Computed values

Within HSE06 on r2SCAN geometries, an O atom (bonded to 2 In, 1 Ga and 1 Zn at 1.93 to 2.24 Å) in a-InGaZnO4 (cooling rate 3 K/ps) (undefected host, quenched structure no. 7) (remark: such values missed their lab check; a learned potential made the glass) is found to have a quadrupole coupling C_Q of ¹⁷O of 3.27 MHz.